| Crystal | Space group | Method | Remark | Energy of mixing from MgRh and MgAu in the Pm-3m structure [meV/atom] |
|---|---|---|---|---|
| tetragonal AuMg₂Rh | P4/mmm | DFT (LDA) | doubtful: the cell and its end members may not have kept one structure | -46.85 |